First-principles data

DFT (r2SCAN) gives the 237Np Mössbauer spectrum of Li3NpPu2Se6 (C2/m) a Np Mössbauer isomer shift with respect to NpAl2 of 22 mm/s.
r²SCAN+rVV10 predicts that recoil-free γ-ray resonance absorption by neptunium-237 in Cs2MgNp2S6 (C2/m, #12) has a Np Mössbauer isomer shift with respect to NpAl2 of -4 mm/s.
DFT (r2SCAN) predicts that recoil-free γ-ray resonance absorption by neptunium-237 in Na3Mn2NpSe6 (C2/m, #12) has a Np Mössbauer isomer shift with respect to NpAl2 of -2 mm/s.
r²SCAN+rVV10 predicts that recoil-free γ-ray resonance absorption by neptunium-237 in K3Bi2NpTe6 (C2/m, #12) has a Np Mössbauer isomer shift with respect to NpAl2 of 23 mm/s.
DFT (r2SCAN) predicts that recoil-free γ-ray resonance absorption by neptunium-237 in Np(BH4)3 (Fm-3c, #226) has a Np Mössbauer isomer shift with respect to NpAl2 of 28 mm/s and a nuclear quadrupole coupling constant of neptunium of 0.00 mm/s.
r²SCAN+rVV10 predicts that recoil-free γ-ray resonance absorption by neptunium-237 in Rb4PaNp3S8 (R-3m, #166) has a Np Mössbauer isomer shift with respect to NpAl2 of 22 mm/s.
r²SCAN+rVV10 gives recoil-free γ-ray resonance absorption by neptunium-237 in Rb2BaNpTe4 (P2/m, #10) a Np Mössbauer isomer shift with respect to NpAl2 of 6 mm/s.
r²SCAN+rVV10 gives recoil-free γ-ray resonance absorption by neptunium-237 in NaTl3Np3S8 (R-3m, #166) a Np Mössbauer isomer shift with respect to NpAl2 of -3 mm/s.
DFT (r2SCAN) predicts that recoil-free γ-ray resonance absorption by neptunium-237 in K5Np2F12 (P-1, #2) has a Np Mössbauer isomer shift with respect to NpAl2 of 14 mm/s.
DFT (r2SCAN) gives recoil-free γ-ray resonance absorption by neptunium-237 in Cs2NpTa3O12 (R-3m, #166) a Np Mössbauer isomer shift with respect to NpAl2 of -83 mm/s, a nuclear quadrupole coupling constant of neptunium of 5.01 mm/s, a Vzz at the Np nucleus of 2.56 ×10²¹ V/m² and a ηQ(Np) of 0.00.
DFT (r2SCAN) predicts that the 237Np Mössbauer spectrum of CsNpSbO6 (Imma) has a Np Mössbauer isomer shift with respect to NpAl2 of -61 mm/s.
r²SCAN+rVV10 gives recoil-free γ-ray resonance absorption by neptunium-237 in Na3La2NpSe6 (C2/m, #12) a Np Mössbauer isomer shift with respect to NpAl2 of 23 mm/s.